Computed values

Crystal	Space group	Functional	Largest site-resolved magnetic moment [μB]	Js [T]	Spin polarization ratio at the Fermi energy (absolute value) [%]	Energy advantage of parallel spin alignment over the best alternative arrangement [meV per magnetic atom]
Zr7Zn2Te2	C2/m	r²SCAN	0.19	0.00	0.0	-1